Calculated properties

At the MACE-MPA-0 (machine-learned potential) level, RhCo in R-3m shows a volume per atom of 13.0 Å^3/atom.